DFT results

| Compound | System | Theory | Remark | ¹⁷O CQ [MHz] | Voronoi spin population of the atom [electrons] |
|---|---|---|---|---|---|
| baddeleyite-type hafnium oxide | Ba at the Hf position next to a F interstitial defect, charge 0, spin 1/2, about C1 symmetry, nucleus: O with 3 Hf at 2.06 to 2.18 Å and 1 Ba at 2.52 Å, 4.79 Å from the atom with the most spin | r2SCAN on HSE06 geometries | a lower, rearranged state exists | 0.44 | 0.022 |